Computed values

- Mn3Co3Ga2 (R-3m): GGA-PBE (remark: doubtful) volume 12.2 Å³/atom